First-principles data

Calculations on Gd₂TeI₂ (space group R-3m, no. 166) with HSE06 yield a calculated electronic band gap of 0.00 eV.
Calculations on AuCa₃ (space group Cmcm, no. 63) with r2SCAN yield a bulk modulus B0 of 27 GPa.